Computed values

At the DFT (r2SCAN) level, RbLi₃O₄ (space group C2/m, monoclinic) shows an enthalpy of formation of -1.31 eV per atom. At the hybrid DFT (HSE06) level, orthorhombic MgCsH₃ shows a theoretical Eg (direct) of 4.08 eV. In the lab, As2Se3 (amorphous, glass) shows a density of 4.64 g/cm³. At the r²SCAN+D4 level, As2Se3 (space group P21/c) shows a crystal density of 4.49 g/cm³ and an energy relative to competing phases of 24 meV per atom. At the DFT (r2SCAN) level, Cd₂Pd₅Mn (0 0 1) (space group C2/m, monoclinic) (remark: on (001), next to Pd) shows a ΔE‡_diss(H₂S*, r²SCAN) of 0.22 eV and a transition-state energy ETS for dissociative adsorption of H₂S (r²SCAN) of -0.16 eV. At the DFT (r2SCAN) level, KGeNbO₅ (space group P-1, triclinic) shows an enthalpy of formation of -2.40 eV per atom. At the DFT (r2SCAN) level, CaSn(PO4)2 (space group C2/m) shows a magnetization M of 0.00 μB per atom. At the DFT (r2SCAN) level, Zr₃AlSi₂S₃ (space group Pmmn, orthorhombic) shows a crystal density of 4.79 g/cm³, an energy relative to competing phases of 27 meV per atom, an E_coh of 5.62 eV per atom and a D(EF) of 0.19 per eV per atom. According to r²SCAN+rVV10, Ag2HgSnS4 (space group Pmn21) has a bulk modulus B of 59 GPa. According to DFT (r2SCAN), CaYO₄B (space group Pnma, orthorhombic) has a crystal density of 3.77 g/cm³, an energy relative to competing phases of -8 meV per atom and an E_coh of 6.78 eV per atom. At the r²SCAN+U level, Ir₄Cu₄BiBa₇O₂₄ (space group P-4, tetragonal) shows an enthalpy of formation of -1.78 eV per atom. According to r²SCAN+U+rVV10, Mn₄Co₁₇Ag₁₄O₄₂ (space group P3, trigonal) has a volume of 10.7 Å3/atom. At the DFT (r2SCAN) level, Zn₃(AsO₄)₂ (zinc arsenate) (space group R3, rhombohedral) shows a theoretical energy band gap of 3.09 eV.